* reaction Ru(dmbd)(CO)3* → Ru(CH3C(CH)C(CH2)CH3)(CO)3* + H* on Ru(0001) precovered with 7.5 NH per nm², 1.59 nm² cell, dmbd: 2,3-dimethylbutadiene: RPBE//rev-vdW-DF2 transition-state energy relative to the gas-phase reactant 1.49 eV
* MoOCl4* → MoCl4* + O* on Mo(110) precovered with 5.3 H/nm², periodic surface cell of 1.12 square nanometres: r²SCAN+rVV10//rev-vdW-DF2 (remark: the same calculation in rev-vdW-DF2 missed its lab check on clean surfaces' barriers; the saddle has no imaginary mode on a rigid slab) transition-state energy relative to the gas-phase reactant -6.51 eV, ΔΔE_TS (covered − clean, each vs. gas phase) 0.10 eV
* the reaction Rh(acac)(cod)* → Rh(CH3C(O)CHC(CH2)O)(cod)* + H* on Rh(111) precovered with 10.2 Si per nm², 1.57 nm² cell, acac: acetylacetonate, cod: 1,5-cyclooctadiene: RPBE//rev-vdW-DF2 (remark: the barrier may be far too high, as the path may not begin at the reactant's lowest pose; only an estimate, as no saddle converged) transition-state energy relative to the gas-phase reactant 0.10 eV